Calculated properties

Q: What does PET-MAD-S 1.6 (machine-learned potential) give for Ti₂Cr (space group Cmcm) (ε_[010] = -2.4%, uniaxial)?
A: The lowest optical phonon at the zone centre (negative if imaginary) is 126.6 cm⁻¹.

Q: What does DFT-LDA give for RbAuS (space group P6̄m2)?
A: The density of states within about 0.2 eV of the Fermi level is 0.061 states/eV per atom.

Q: What does PBEsol+SOC give for K2NiF4-type Sr₂VO₄?
A: The density of states within about 0.2 eV of the Fermi level is 0.320 states/eV per atom, the largest spin moment on one atom is 0.746 μB and the largest orbital moment on one atom, in size is 0.022 μB.

Task: estimate the r2SCAN+D3(BJ)-ATM result for Ba2AlTaO6 (space group Fm-3m) (at 8 GPa).
Answer: lowest optical phonon at the zone centre (negative if imaginary) 151.6 cm⁻¹, mean electronic relative permittivity 4.344, long-wavelength refractive index (mean over directions) 2.084 and birefringence (extraordinary less ordinary index) 0.000

Task: estimate the r2SCAN+SOC result for HgPb₃Se₃Te (space group R3m).
Answer: hole mass (harmonic mean over directions) 0.597 m_e

Q: What does PET-OMat-S (machine-learned potential) give for Ti₃Co₂Cu (space group P4/mmm) (under biaxial strain of -1.5% in the (001) plane)?
A: The energy relative to the unstrained cell is 2.297 meV/atom and the mean in-plane stress, positive in tension is -1.786 GPa.

Q: What does DFT (PBEsol) give for MoIr₃Al₂ (space group P4/mmm)?
A: The density of states within about 0.4 eV of the Fermi level is 0.330 states/eV per atom.

Task: estimate the rMS-RPBEl result for Nb3AuN (space group Pm-3m).
Answer: formation energy -0.55 eV/atom